Computed values

## CaGePd2Si (P4/nmm), neutral vacancy on the Ca sublattice, 30-atom cell
DFT (PBEsol) results
near-Fermi-level density of states (DOS, window half-width ≈ 0.4 eV): 0.497 states/eV per atom

## Hf5Te4 (I4/m), Sc incorporated on the Hf sublattice (13-fold site), 1 in 15
optPBE-vdW results
near-Fermi-level density of states (DOS, window half-width ≈ 0.4 eV): 0.627 states/eV per atom

## Ge2RuZr2 (P4/mbm)
r²SCAN-L results
near-Fermi-level density of states (DOS, window half-width ≈ 0.4 eV): 0.431 states/eV per atom

## Se2Ta2Te4W (P3m1), neutral vacancy on the Ta sublattice (site 2 of 2), 36-atom cell
r²SCAN+rVV10 results
remark: doubtful: the cells may differ in a second way, such as a distortion that only some of them made, so their differences needn't come from the stated change
near-Fermi-level density of states (DOS, window half-width ≈ 0.4 eV): 0.400 states/eV per atom

## Ge2InMgPd8Pt2 (I4/mmm)
r2SCAN meta-GGA results
near-Fermi-level density of states (DOS, window half-width ≈ 0.4 eV): 0.575 states/eV per atom
alloy formation enthalpy from the P4/mmm parent compounds PtPd4InGe and PtPd4MgGe: -2.090 meV per atom

## AuBa2 (I4/mmm), Sr incorporated on the Ba sublattice, 1 in 18
HSEsol results
near-Fermi-level density of states (DOS, window half-width ≈ 0.4 eV): 0.754 states/eV per atom

## Pt2Pd2SiGe (P4mm)
r2SCAN meta-GGA results
near-Fermi-level density of states (DOS, window half-width ≈ 0.4 eV): 0.201 states/eV per atom

## CHf3Si (Cmcm), neutral vacancy on the Si sublattice, 30-atom cell
r2SCAN meta-GGA results
near-Fermi-level density of states (DOS, window half-width ≈ 0.4 eV): 0.535 states/eV per atom

## CuSbTe (P213), S incorporated on the Te sublattice, 1 in 8
DFT (PBEsol) results
near-Fermi-level density of states (DOS, window half-width ≈ 0.4 eV): 0.459 states/eV per atom

## In5Ti2 (P4/mbm), Nb incorporated on the Ti sublattice, 1 in 8
r²SCAN+SOC results
near-Fermi-level density of states (DOS, window half-width ≈ 0.4 eV): 0.580 states/eV per atom

## MgPtIn4 (I4/mcm), Ni substituting for Pt, 1 in 4
DFT (PBEsol) results
near-Fermi-level density of states (DOS, window half-width ≈ 0.4 eV): 0.382 states/eV per atom

## Co2HfSi2 (I4/mmm), Fe incorporated on the Si sublattice, 1 in 10
AM05 results
near-Fermi-level density of states (DOS, window half-width ≈ 0.4 eV): 0.644 states/eV per atom

## ScMn3Ni8 (P3m1), Cu substituting for Ni (site 1 of 4), 1 in 24
r2SCAN meta-GGA results
near-Fermi-level density of states (DOS, window half-width ≈ 0.4 eV): 0.784 states/eV per atom
spin polarization near EF: -49.02 %
net magnetic moment of the simulation cell (spin only): 46.99 Bohr magnetons
largest atomic spin magnetic moment: 4.033 Bohr magnetons

## CoCu7 (P4/mmm)
r2SCAN meta-GGA results
near-Fermi-level density of states (DOS, window half-width ≈ 0.4 eV): 0.366 states/eV per atom
spin polarization near EF: -21.99 %
largest atomic spin magnetic moment: 1.770 Bohr magnetons

## AuBa2N2 (P-1)
HSE06 hybrid DFT results
near-Fermi-level density of states (DOS, window half-width ≈ 0.4 eV): 0.365 states/eV per atom

## DyRu2Si2 (Fmmm)
DFT (PBEsol) results
near-Fermi-level density of states (DOS, window half-width ≈ 0.4 eV): 1.338 states/eV per atom
spin polarization near EF: -61.56 %
largest atomic spin magnetic moment: 4.676 Bohr magnetons
observed: DyRu2Si2 (I4/mmm): ordered moment = 9.33 μB (for Dy)

## FeW7B4 (C2/m), close pair
DFT (PBEsol) results
near-Fermi-level density of states (DOS, window half-width ≈ 0.4 eV): 0.551 states/eV per atom
spin polarization near EF: -12.32 %
net magnetic moment of the simulation cell (spin only): 2.827 Bohr magnetons
largest atomic spin magnetic moment: 1.457 Bohr magnetons
energy of the pair relative to the two isolated defects: 0.141 eV

## AuCo2Sn (Pmmm), neutral vacancy on the Co sublattice (site 1 of 2), under +1% of biaxial strain in the (100) plane ({110} on the underlying tetragonal axes), 32-atom cell
DFT (PBEsol) results
near-Fermi-level density of states (DOS, window half-width ≈ 0.4 eV): 1.129 states/eV per atom
spin polarization near EF: -45.22 %
net magnetic moment of the simulation cell (spin only): 8.912 Bohr magnetons
largest atomic spin magnetic moment: 0.884 Bohr magnetons

## ordered In0.25Ga0.75 (P4mm), Sn incorporated on the In sublattice, 1 in 8
DFT (PBEsol) results
remark: doubtful
near-Fermi-level density of states (DOS, window half-width ≈ 0.4 eV): 0.372 states/eV per atom

## Al2PtRu (P4/mmm), Pd incorporated on the Pt sublattice, 1 in 8
HSE06 hybrid DFT results
near-Fermi-level density of states (DOS, window half-width ≈ 0.4 eV): 0.120 states/eV per atom

## AlMn (Pm-3m)
BEEF-vdW results
near-Fermi-level density of states (DOS, window half-width ≈ 0.4 eV): 0.982 states/eV per atom
spin polarization near EF: -75.12 %
largest atomic spin magnetic moment: 1.869 Bohr magnetons
observed: AlMn (τ, P4/mmm): ordered moment = 1.94 μB (for Mn)

## Ag2CaF8Ir (P2/m), neutral vacancy on the Ag sublattice, 36-atom cell
r²SCAN+D3(BJ)-ATM results
near-Fermi-level density of states (DOS, window half-width ≈ 0.4 eV): 0.321 states/eV per atom
spin polarization near EF: -60.70 %
net magnetic moment of the simulation cell (spin only): 3.999 Bohr magnetons
largest atomic spin magnetic moment: 0.575 Bohr magnetons

## Y3TiGa12 (P4/mmm)
r²SCAN+D3(BJ) results
near-Fermi-level density of states (DOS, window half-width ≈ 0.4 eV): 0.384 states/eV per atom

## Ba3Ga2Zn4 (C2/m), neutral vacancy on the Zn sublattice (next to 2 Ga and 1 Zn), 27-atom cell
HSE06 hybrid DFT results
near-Fermi-level density of states (DOS, window half-width ≈ 0.4 eV): 0.696 states/eV per atom